Computed values

Task: estimate the r2SCAN+rVV10 result for the band of the O-H stretch of weakly hydrogen-bonded OH bonded to Si (2 modes per cell) at the reacting site after the step O-H* + SiMe3(NMe2) → O-SiMe3* + HNMe2 on Si0.5Ge0.5(100) bearing OH at the Si end and H at the Ge end of each dimer, zigzagging along the dimer row (1.2 nm² cell) (remark: not checked against measurements; one random arrangement of the alloy; the product may have lower forms).
Answer: integrated IR absorption intensity per cell, polarised along the surface normal 45 km/mol

Q: What does harmonic transition-state theory on rev-vdW-DF2 give for the reaction Rh(EtCp)(chd)* + O* → Rh(cyclo[CH2CHCHCHCHCH])(EtCp)* + OH* on Rh(111) precovered with 7.6 O per nm² (1.57 nm² cell, chd: 1,3-cyclohexadiene) (remark: this method missed its lab check on clean surfaces' barriers; the layer rearranges into a lower form than its reference; includes a transfer of charge that depends on the cell, and is probably overstated; the layer has a lower arrangement that the search missed; the search may have missed a lower arrangement of the layer; may be too fast, as any rise to the separated fragments isn't counted)?
A: The lg(kf/s⁻¹) at 200 °C, site-normalised, unit coverages is 7.3, the lg(kf/s⁻¹) at 300 °C, site-normalised, unit coverages is 8.3 and the lg(kf/s⁻¹) at 400 °C, site-normalised, unit coverages is 8.9.

Q: What does G0W0@ωB97X-D3(BJ)//ωB97X-D3(BJ) give for gaseous V(OH)2 (name: dihydroxovanadium) (remark: not checked against measurements)?
A: The ionisation energy of occupied level 7, counted from the highest, degenerate levels grouped is 29.9 eV.

Task: estimate the DFT-HSE06 result for a Rh_Zr center in ZrSiO4 (I4_1/amd, no. 141).
Answer: dNN(Rh–O) at q = -1 1.97 angstrom, Rh off-site displacement, q = -1 0.47 angstrom, dNN(Rh–O) at q = -2 2.21 angstrom, Rh off-site displacement, q = -2 0.17 angstrom, dNN(Rh–O) at q = -3 2.22 angstrom and Rh off-site displacement, q = -3 0.40 angstrom

Q: What does ωB97M-V//ωB97X-D3(BJ) give for the gas-phase insertion SiH2I2 + SiF2 → SiHF2SiHI2?
A: The ΔH of reaction at 298 K is -108.3 kJ/mol, the ΔG_rxn (100 °C, 1 bar) is -46.9 kJ/mol, the ΔG_rxn (200 °C, 1 bar) is -29.5 kJ/mol, the ΔG_rxn (300 °C, 1 bar) is -12.2 kJ/mol and the ΔG_rxn (400 °C, 1 bar) is 5.1 kJ/mol.

Q: What does RPBE give for an isolated O adatom on Au(100) (remark: the same calculation in r2SCAN+rVV10 missed its lab check on barriers)?
A: The hopping barrier along the easiest diffusion direction is 0.065 eV.

Q: What does LAK with a full core hole on r2SCAN geometries give for an O atom (neighbours Ga at 1.83 Å (which has 4 O), Zn at 1.88 Å (4 O), In at 2.15 Å (6 O)) in a-InGaZnO (In:Ga:Zn = 1:4:1) (defect-free, quenched sample 8, 1 eV broadening, energy scale calibrated to ZnO's measured peak) (remark: such values missed their lab check; a learned potential made the glass)?
A: The onset energy of the oxygen K-edge NEXAFS spectrum at the 0.25 Mb level is 532.41 eV, the O K-edge XAS intensity-weighted average energy (IWAE, 528–548 eV) is 538.48 eV, the O K-edge XAS peak position (1st of 4 peaks) is 534.2 eV, the position of the 2nd of 4 oxygen K-edge absorption peaks is 536.0 eV, the O K-edge absorption peak energy (3rd of 4 peaks) is 537.9 eV and the location of the 4th of 4 maxima in the O K-edge absorption cross-section is 546.3 eV.

Q: What does r2SCAN+rVV10 give for the etch step HBr(g) → Br (on 1 Al) + H (on 1 O), with the surface's O-Al and O-Al parted (HBr splitting its H-Br bond, starting over Al and O) on amorphous Al2O3 surface with 7.2 fluorine atoms per square nanometer (1.11 nm² cell) (remark: one patch of a glass that a learned potential made; the surface is metastable, as it has a lower form)?
A: The ΔE_ZPE, adsorbed reactant to TS is -0.05 eV, the transition-state ZPVE relative to that of the separated reactants is -0.01 eV and the ZPE(adsorbed reactant state) − ZPE(separated reactants) is 0.04 eV.

Q: What does r2SCAN+rVV10 give for the reaction O-H* + SiH3(NiPr2) → O-SiH3* + HNiPr2 (first ligand exchange) on GaN(0001), 3/4 OH- and 1/4 H2O-terminated at the surface Ga atoms (1.05 nm² cell) (remark: not checked against measurements; other bonds change too; the polar slab has an unscreened field)?
A: The reaction energy from separated reactants to separated products is -0.59 eV, the energy of reaction from isolated reactants to adsorbed products, before any product desorbs is -1.05 eV and the energy of desorption of the gaseous product is 0.46 eV.

Q: What does r2SCAN+rVV10//rev-vdW-DF2 give for the reaction Ir(cod)(Cp)* → Ir(cyclo[CCH2CH2CHCHCH2CH2CH])(Cp)* + H* on Ir(111) precovered with 1.2 (Cp) per nm² (1.61 nm² cell, cod: 1,5-cyclooctadiene) (remark: the same calculation in rev-vdW-DF2 missed its lab check on clean surfaces' barriers; any barrier to entering the layer is left out)?
A: The ETS relative to the gas-phase reactant is -0.71 eV.

Q: What does r2SCAN with HSE06 band edges give for Y on Ga's site in Ga3AlP4 (P-43m) (an ordered alloy, with the pure elements as reservoirs) (remark: not converged with the cell's size; not checked against measurements)?
A: The formation energy with the Fermi level at midgap is -0.24 eV and the preferred defect charge q with the electron chemical potential at mid-gap is 0.00 e.

Q: What does r2SCAN+rVV10 give for acetylacetone (enol) adsorbed on hydroxylated tetragonal SrTiO3(001), SrO-ended, with 3.3 OH that bridge two Sr and 3.3 lattice OH per nm² (coverage 0.83 per nm², reacted: split into C5H7O2 (on Sr) and H (on O), 1 O-H bond opened) (remark: not checked against measurements; the real surface's reconstruction is left out; the surface is metastable, as it has a lower form; other products may be lower)?
A: The reactive chemisorption energy, gas-phase reference (negative = exothermic) is -1.99 eV.